compound & symmetry & system & functional & theoretical band gap Eg [eV] \\
\hline
RbSnAs & P3m1 & - & HSE06 & 0.67 \\
Au2BrI & P42cm & - & MS2 & 1.46 \\
Ga3SeS2 & P-1 & - & LDA & 1.18 \\
SrCaLa2Rh & P4/mmm & - & HSE06 & 0.00 \\
ScCuSe2 & P-3m1 & - & r2SCANh & 1.04 \\
Na2LiGaI4 & I4/mmm & - & SCAN & 2.29 \\
HfAl5 & Cmmm & +1% strain applied along the [001] axis & r2SCAN & 0.00 \\
Nb2GaC & R3m & - & HSE06 & 0.00 \\